First-principles data

When ScYLa2Be4O10 (P1) (-2% uniaxial strain parallel to [001]) is calculated with PBEsol, the longest O bond length in the first coordination shell is 1.690 Å and the mean ε_trans is 0.363 %. When o-HfO2 (Pca21) ((001)-plane biaxial strain: -1.5%) is calculated with PBEsol, the longest O bond length in the first coordination shell is 2.203 Å and the strain along the (001) plane normal is 1.057 %. When TiSi2O6 (C222) is calculated with LDA, the longest O bond length in the first coordination shell is 1.790 Å. When YLuSi2O7 (C2) (-1.6% biaxial strain in the (001) plane) is calculated with PBE, the longest O bond length in the first coordination shell is 1.647 Å and the strain along the (001) plane normal is 1.764 %. When Ti2ZrPb3O9 (Pmm2) ((001)-plane biaxial strain: +1%) is calculated with r2SCAN, the longest O bond length in the first coordination shell is 2.142 Å. When GeSi2O6 (C222) is calculated with r2SCAN, the longest O bond length in the first coordination shell is 1.724 Å. When Sn2GeSiO8 (C2) (-3% uniaxial strain parallel to [100]) is calculated with PBEsol, the longest O bond length in the first coordination shell is 1.970 Å. When Sb3O7F (Cmmm) is calculated with PBE, the longest O bond length in the first coordination shell is 2.123 Å. When AuO2 (Cmcm) (+1.6% uniaxial strain parallel to [100]) is calculated with PBE+D3(BJ), the longest O bond length in the first coordination shell is 1.997 Å and the mean ε_trans is -0.988 %. When Al2Ge4O11 (P-1) (+0.5% uniaxial strain parallel to [010]) is calculated with r²SCAN+D3(BJ), the longest O bond length in the first coordination shell is 1.944 Å and the mean ε_trans is -0.141 %. We ran PBE on Na2Cs2Sb2O5 (Cm) ((010)-plane biaxial strain: -1%) and found that its longest O bond length in the first coordination shell is 2.099 Å and its strain along the (010) plane normal is 0.317 %. We ran PBE on M'-YTaO4 (P2/c) (+0.5% uniaxial strain along [010]) and found that its longest O bond length in the first coordination shell is 2.001 Å and its mean ε_trans is -0.095 %. We ran PBEsol on K2Sr3La2O7 (Immm) (+2.4% uniaxial strain along [100]) and found that its longest O bond length in the first coordination shell is 2.878 Å and its mean ε_trans is -0.639 %. When In3Cu5O4 (Pm) (at 6 GPa) is calculated with PBEsol, the longest O bond length in the first coordination shell is 1.939 Å and the ΔV/V is -10.51 %. We ran PBEsol on SiCO4 (P21) ((001)-plane biaxial strain: +1.2%) and found that its longest O bond length in the first coordination shell is 1.631 Å and its strain along the (001) plane normal is -0.556 %. We ran r2SCAN on HfGeSi2O8 (Pmmm) (at 5 GPa) and found that its longest O bond length in the first coordination shell is 1.959 Å and its ΔV/V is -1.834 %. We ran LDA on VTiO4 (P21/c) ((001)-plane biaxial strain: +0.5%) and found that its longest O bond length in the first coordination shell is 1.952 Å and its strain along the (001) plane normal is -0.396 %. We ran LDA on Zr2CaSrO6 (Imm2) and found that its longest O bond length in the first coordination shell is 2.332 Å. We ran PBE on MoNbO5 (Amm2) (P = 6 GPa) and found that its longest O bond length in the first coordination shell is 2.077 Å and its ΔV/V is -3.098 %. When thortveitite-type V2Cd2O7 ((001)-plane biaxial strain: -1.2%) is calculated with r2SCAN, the longest O bond length in the first coordination shell is 1.759 Å and the strain along the (001) plane normal is 1.477 %. We ran PBEsol on GeSi3O8 (Immm) (P = 2 GPa) and found that its longest O bond length in the first coordination shell is 1.877 Å and its ΔV/V is -0.725 %. We ran r²SCAN+D3(BJ) on Hg2TeO3 (Pma2) (P = 1 GPa) and found that its longest O bond length in the first coordination shell is 2.200 Å and its ΔV/V is -4.673 %. When Hf3NbO8 (Amm2) is calculated with PBE, the longest O bond length in the first coordination shell is 2.081 Å. When Cu7InO4 (C2/m) ((001)-plane biaxial strain: +1.5%) is calculated with r2SCAN, the longest O bond length in the first coordination shell is 1.862 Å and the strain along the (001) plane normal is -2.415 %.